| Formula | Symmetry | Theory | ΔH_mix relative to Ga₃Nb₃N₈ (Pm) and Al₃Nb₃N₈ (Pm) [meV atom⁻¹] |
|---|---|---|---|
| Al₂GaNb₃N₈ | Pm | GGA-PBE | -1.219 |
| AlGa₂Nb₃N₈ | Pm | GGA-PBE | -1.190 |